Simulation summary

Formula	Symmetry	System	Functional	Computed band gap [eV]
Ba2Nb2O7	C2/m	(110) surface, 12.4 Å film	HISS+SOC	6.28
NbSn2Te4Se2	C2/m	-	HSE06+D3(BJ)	0.00
Ti2Pd2Ag	P4/mbm	(100) surface, 14.8 Å film	HSE06	0.00
Co2HfSiGe	#63	-	HISS+SOC	0.00
SnPtGe	#216	(110) slab, film thickness 11.0 Å	HISS	0.00
RhAsP	#14	-	LDA	0.53
VRu	-	(110) film, about 13 Å thick, with Pt for the outermost Ru	HISS	0.00
B2PAs	I-42d	(110) surface, 6.6 Å film	HSE06	1.31
LaCo2SiP	#107	-	HSE06	0.00
FrK2H3	#164	(11-20) slab, film thickness 8.3 Å	HSE03	2.85
MgYCuP2	#156	-	r2SCAN	0.41
LaCo2Ga5	Immm	(100) surface, 9.9 Å film	r2SCAN	0.00